Simulation summary

Task: estimate the r²SCAN+rVV10 result for polar orthorhombic (Pca21) HfO2 with Gd on 6.25% of the cation sites and compensating vacancies on 1.56% of the O sites (clamped to the polar phase's (001) plane at -3% biaxial strain, in its own lowest orientation, one quasi-random Hf30Gd2O63 cell).
Answer: effective coordination number (ECN) of Gd 6.3, average bond distance of Gd to its bonded neighbors 2.281 Å, effective coordination number (ECN) of Hf 6.7, average bond distance of Hf to its bonded neighbors 2.120 Å, effective coordination number (ECN) of O 3.4 and average bond distance of O to its bonded neighbors 2.124 Å

Q: What does r²SCAN+rVV10 give for (Gd, Si)-codoped HfO2 in the antipolar Pbca structure (12.5% and 6.25% cation substitution, respectively, with compensating vacancies at 3.12% of O sites) (zero pressure, one Hf26Gd4Si2O62 SQS)?
A: The effective coordination number (ECN) of Gd is 6.8, the average bond distance of Gd to its bonded neighbors is 2.315 Å, the effective coordination number (ECN) of Hf is 6.4, the average bond distance of Hf to its bonded neighbors is 2.118 Å, the effective coordination number (ECN) of Si is 4.9 and the average bond distance of Si to its bonded neighbors is 1.734 Å.